[B3LYP-D4/C-PCM] second intermediate in the aqueous cleavage of the Ge-Si bond of Ge(SiH3)F2-SiH3 (a cluster model of SiGe) by F⁻, 3 further explicit waters, etchant at 1 mol/L, associative path; at this point: adduct: Ge(central)–Si(leaving) bond length = 2.441 Å, interatomic distance between Ge and O in the new bond = 2.377 Å, new bond–leaving group bond angle = 87 °
[B3LYP-D4/C-PCM] the first intermediate in the aqueous cleavage of the Ge-Si bond of Ge(OSiH3)2(SiH3)-SiH3 (a cluster model of SiGe under its native oxide) by HF2⁻, 3 further explicit waters, etchant at 1 mol/L, associative path; at this point: adduct: Ge(central)–Si(leaving) bond length = 2.391 Å, interatomic distance between Ge and F in the new bond = 2.273 Å, new bond–leaving group bond angle = 78 °
[B3LYP-D4/C-PCM] SiGe cluster model Ge(GeH3)2(OH)-SiH3 in the intermediate state of its Ge–Si bond-breaking reaction with F⁻ in water, 3 further explicit waters, etchant at 1 mol/L, direct path with no adduct; at this point: with the bond broken and a new group on the center: Ge(central)–Si(leaving) bond length = 4.212 Å, interatomic distance between Ge and F in the new bond = 1.823 Å, new bond–leaving group bond angle = 96 °
[B3LYP-D4/C-PCM] third transition state in the aqueous cleavage of the Ge-Si bond of Ge(OSiH3)3-SiH3 (a cluster model of SiGe under its native oxide) by OH⁻, 3 further explicit waters, etchant at 1 mol/L, associative path; at this point: H transfer: Ge(central)–Si(leaving) bond length = 3.963 Å, absolute value of the imaginary frequency = 720 cm⁻¹
[B3LYP-D4/C-PCM] second transition state in the aqueous oxidation of the Ge-Si bond of Ge(SiH3)2F-SiH3 (a cluster model of SiGe) by H2O2, 3 further explicit waters, etchant at 1 mol/L, multistep oxidation; at this point: Ge-O forms, Ge-Si breaks, O-O breaks and 2 H transfers: Ge(central)–Si(leaving) bond length = 2.567 Å, absolute value of the imaginary frequency = 126 cm⁻¹, incipient Ge–O bond length = 2.760 Å, angle between the forming bond and the leaving-group bond = 39 °
[B3LYP-D4/C-PCM] fourth transition state in the aqueous oxidation of the Ge-Si bond of Ge(OH)3-SiH3 (a cluster model of SiGe) by peracetic acid, 3 further explicit waters, etchant at 1 mol/L, multistep oxidation; at this point: Ge-O forms, O-O breaks and H transfer: Ge(central)–Si(leaving) bond length = 3.183 Å, absolute value of the imaginary frequency = 385 cm⁻¹, incipient Ge–O bond length = 2.430 Å, angle between the forming bond and the leaving-group bond = 33 °
[B3LYP-D4/C-PCM] second intermediate along the reaction coordinate for Ge–Si cleavage by HF2⁻ in water (SiGe modeled as a Ge(OH)3-SiH3 cluster), 3 further explicit waters, etchant at 1 mol/L, associative path; at this point: with the bond broken and a new group on the center: Ge(central)–Si(leaving) bond length = 4.270 Å, interatomic distance between Ge and F in the new bond = 1.767 Å, new bond–leaving group bond angle = 107 °
[B3LYP-D4/C-PCM] intermediate in the aqueous oxidation of the Ge-Si bond of GeH(OH)2-SiH3 (a cluster model of SiGe) by HO2⁻, 3 further explicit waters, etchant at 1 mol/L, multistep oxidation; at this point: with the bond whole: Ge(central)–Si(leaving) bond length = 2.418 Å
[B3LYP-D4/C-PCM] first transition state in the aqueous oxidation of the Ge-Si bond of Ge(SiH3)2F-SiH3 (a cluster model of SiGe) by H2O2, 3 further explicit waters, etchant at 1 mol/L, multistep oxidation; at this point: Si-O forms and 2 H transfers: Ge(central)–Si(leaving) bond length = 2.406 Å, absolute value of the imaginary frequency = 447 cm⁻¹
[B3LYP-D4/C-PCM] second activated complex formed as F⁻ breaks the Ge–Si bond of GeH(SiH3)(OH)-SiH3 (a cluster mimicking SiGe) in aqueous solution, 3 further explicit waters, etchant at 1 mol/L, direct path with no adduct; at this point: H transfer: Ge(central)–Si(leaving) bond length = 4.139 Å, absolute value of the imaginary frequency = 1066 cm⁻¹